{"compound": "amorphous InGaZnO4 of low density (5.53 g/cm³)", "system": "In atom (neighbours O at 2.06, 2.19, 2.27 and 2.30 Å; nearest metal In at 3.19 Å; 2.27 Å from the defect) with the most spin in its sphere at an O vacancy (charge +1; the missing O was bonded to 1 In, 1 Ga and 1 Zn; nearest metals In at 2.3 Å, Zn at 2.3 Å, Ga at 2.6 Å, Zn at 3.2 Å and Zn at 3.4 Å)", "method": "r2SCAN", "remark": "not checked against measurements; a learned potential made the glass; it may ionize in a larger cell; this method's Ga and In couplings were 30 to 70% too small in two measured radicals; the isotropic part lacks core polarization", "¹¹⁵In Fermi contact hyperfine coupling [MHz]": 5183, "principal value of A(¹¹⁵In) with the smallest magnitude [MHz]": 5103, "intermediate-magnitude principal value of the ¹¹⁵In hyperfine tensor [MHz]": 5112, "largest-magnitude principal value of the ¹¹⁵In hyperfine tensor [MHz]": 5334}